transition state for conversion of TaBr2I3 and HI into TaBrI4 and HBr by homogeneous vapor-phase protonolysis, along the singlet reaction coordinate / ωB97X-D3(BJ) / forming H–Br bond length 1.74 Å / Mayer bond order (MBO) of the H–Br bond being formed 0.39
entrance-channel complex of the gas-phase BBr(OH)2 + H2O → B(OH)3 + HBr protolysis, in the singlet electronic state / ωB97X-D3(BJ) / r(H–Br) for the bond made in the reaction 2.69 Å / Mayer bond order (MBO) of the H–Br bond created during the reaction 0.04